DFT results

Diffusion of interstitial Li in polar orthorhombic HfO2 (No. 29) (singly positive) was studied in r²SCAN, where its migration energy along [0 0 1] equals 1.15 eV, its Em in the (0 1 0) plane (upper bound) equals 1.76 eV and its upper bound for the barrier height of long-range 3-D migration equals 3.03 eV.

Within RPA+ on r²SCAN's orbitals, diffusion of interstitial P in ordered zinc-blende Si0.5Ge0.5 (singly positive) is found to have a migration barrier in all three dimensions of 0.46 eV.

Within HSE06, vacancy-mediated P diffusion on the Si sublattice in 4H-SiC (doubly negative, unpaired electrons: 1) (remark: this method missed its lab check) is found to have a ΔEm for migration in the (0 0 1) plane of 3.58 eV.

Within r²SCAN, diffusion of interstitial Cl in α-quartz GeO2 (singly positive) (remark: this method missed its lab check) is found to have a migration energy along the [0 0 1] direction of 0.95 eV.

Mn diffusion via vacancies in Cu2Sb-type MnAlGe (No. 129) (path: the easiest) was studied in r²SCAN on a learned potential's paths, where its migration barrier equals 1.78 eV.

Diffusion of interstitial Co in cuprite Cu2O (No. 224) (net charge 0, unpaired electrons: 3) was studied in r²SCAN (remark: The search reached its limit of time before it had tried every likely hop, so a lower path is likelier than usual; Not every hop of the path was converged in the final supercell), where its energy barrier for three-dimensional migration equals 0.76 eV.

Within RPA+ on HSE06's orbitals, Pd migration by the interstitial mechanism in BN (zinc-blende, charge +2, unpaired electrons: 2) (remark: If the spin changes on the way, to 0 unpaired electrons, the barrier in r2SCAN could be as low as 2.29 eV; In HSE06 the form with 0 unpaired electrons is 0.10 eV lower, and its own barrier is 2.36 eV; The program warned of lost_moment; this method missed its lab check) is found to have a migration barrier in all three dimensions of 2.23 eV.

Si migration by the interstitial mechanism in AlN (P63mc) (wurtzite, charge 0) was studied in HSE06, where its ΔEm for migration in the (0 0 1) plane equals 0.67 eV.

Within r²SCAN, Cu migration by the interstitial mechanism in YF3 (orthorhombic, charge +2, unpaired electrons: 1) (remark: this method missed its lab check) is found to have a migration energy along the [0 1 0] direction of 1.70 eV.

Diffusion of interstitial C in orthorhombic Si2N2O (No. 36) (net charge 0) was studied in r²SCAN (remark: At the highest saddle the closed shell isn't the lowest electronic state), where its energy barrier for three-dimensional migration equals 3.58 eV.

B migration by the vacancy mechanism in GaN (wurtzite, on Ga's site, paired with a vacancy of Ga, charge -3) was studied in CCSD(T) embedded in RPA+ (remark: this method missed its lab check), where its migration barrier in all three dimensions equals 2.21 eV.

Within r²SCAN, vacancy-mediated Zr diffusion on the Ga sublattice in β-Ga2O3 (No. 12) (doubly negative) (remark: r2SCAN's barrier changed by -0.36 eV from the smaller supercell to the larger, so it may not be converged in the cell's size) is found to have a migration energy along [0 1 0] of 2.12 eV, a highest TS energy among impurity hops of 2.12 eV, an Em in the (0 0 1) plane (upper bound) of 3.14 eV and an upper bound for the barrier height of long-range 3-D migration of 3.39 eV.

Diffusion of interstitial Be in α-quartz SiO2 (No. 154) (doubly positive) was studied in HSE06, where its migration energy along [0 0 1] equals 0.50 eV.

Within CCSD(T) embedded in RPA+, C migration by the interstitial mechanism in Y2O3 (bixbyite, charge -2) (remark: this method missed its lab check) is found to have a migration energy along the [0 1 0] direction of 1.49 eV.

Li migration by the interstitial mechanism in C (Fd-3m) (diamond-cubic, charge +1) was studied in r²SCAN, where its energy barrier for three-dimensional migration equals 1.90 eV.

Vacancy-mediated S diffusion on the O sublattice in hexagonal La2O3 (net charge 0) was studied in r²SCAN (remark: At the highest saddle the closed shell isn't the lowest electronic state; In r2SCAN a state with 2 unpaired electrons is lower at the lowest form or the saddle, and no path was calculated in it; this method missed its lab check), where its ΔEm for migration in the (0 0 1) plane equals 2.98 eV.

Within HSE06 on a learned potential's paths, Br migration by the vacancy mechanism in SnBr2 (Pnma) (charge: -1, path: the easiest) is found to have a migration barrier of 0.29 eV.

Within HSE06 on a learned potential's paths, Sr migration by the vacancy mechanism in Sr2Sb2O7 (Imma) (charge: 2, path: the easiest) is found to have a migration barrier of 1.71 eV.

Diffusion of interstitial Cl in tetragonal SrTiO3 (singly negative) was studied in RPA+ on HSE06's orbitals (remark: this method missed its lab check), where its migration barrier in all three dimensions equals 1.68 eV.

H diffusion via vacancies in rock-salt NaH (singly positive) was studied in RPA+ on r²SCAN's orbitals, where its migration barrier for a nearest-neighbor hop of 3.39 Å equals 0.50 eV.

Within HSE06 on a learned potential's paths, O diffusion via vacancies in ordered In1.5Ga0.5O3 (No. 206) (ion charge: -2, path: the easiest) is found to have a migration barrier of 0.92 eV.

Vacancy-mediated Cl diffusion on the Se sublattice in bulk 2H-WSe2 (singly positive) was studied in RPA+ on r²SCAN's orbitals (remark: r2SCAN's gap at that k-point is only 0.38 eV in one structure, and the RPA is unsure at small gaps; this method missed its lab check), where its ΔEm for migration in the (0 0 1) plane equals 3.07 eV.

N migration by the interstitial mechanism in CdTe (zinc-blende, charge 0, unpaired electrons: 1) was studied in RPA+ on HSE06's orbitals (remark: The search reached its limit of time before it had tried every likely hop, so a lower path is likelier than usual; this method missed its lab check), where its migration barrier in all three dimensions equals 0.92 eV.

Within r²SCAN, diffusion of interstitial Ru in rutile SnO2 (No. 136) (triply positive, unpaired electrons: 1) (remark: r2SCAN's barrier changed by -0.32 eV from the smaller supercell to the larger, so it may not be converged in the cell's size; If the spin changes on the way, to 3 unpaired electrons, the barrier in r2SCAN could be as low as 1.95 eV; If the spin changes on the way, to 3 unpaired electrons, the barrier in HSE06 could be as low as 2.03 eV) is found to have a migration energy along [1 -1 0] of 2.12 eV and an upper bound for the barrier height of long-range 3-D migration of 2.25 eV.